First-principles data

## bare amorphous HfO₂ surface, etch step SOCl2(g) → Cl (on 1 Hf) + SOCl (on 1 Hf and 1 O), with the surface's O-Hf formed, and Hf-O parted (SOCl2 breaking its S-Cl bond), 1.19 nm² cell
r²SCAN+rVV10 results
remark: one patch of a glass that a learned potential made
transition-state Bader charge of the reacting Hf atom: 2.66 e
transition-state Bader charge of the reacting O atom: -1.22 e
transition-state Bader charge of the reacting S atom: 1.84 e
transition-state Bader charge of the reacting Cl atom: -0.38 e